layered hexagonal (flat-constrained) GaN anion-doped with O on 6.25% of anion sites and charge-compensated by vacancies on 2.08% of cation sites, σ = 0, Ga47N45O3 supercell by DFT (LDA) (remark: not checked against measurements) -> a-axis lattice parameter 3.282 angstrom, lattice constant c 4.643 angstrom
polar orthorhombic (Pca21) ZrO2 with Mg on 3.12% of the cation sites and Nb on 6.25% of the cation sites, zero pressure, one Zr29Nb2MgO64 SQS by DFT-HSE06 (remark: not checked against measurements) -> a-axis lattice parameter 5.263 angstrom, b-axis lattice parameter 5.040 angstrom, lattice constant c 5.072 angstrom
AlN in the flat-layer P6_3/mmc-type hexagonal structure (planarity imposed), with Mg on 4.17% and Ti on 4.17% of cation sites, zero pressure, one Al44Mg2Ti2N48 SQS by DFT-r2SCAN (remark: not checked against measurements) -> a-axis lattice parameter 3.311 angstrom, lattice constant c 4.152 angstrom
polar orthorhombic (Pca21) HfO2 with Ti on 12.5% of the cation sites, (001) film at +2% biaxial strain, one quasi-random Hf28Ti4O64 cell by r2SCAN+rVV10 (remark: not checked against measurements) -> a-axis lattice parameter 5.316 angstrom, b-axis lattice parameter 5.077 angstrom, lattice constant c 4.978 angstrom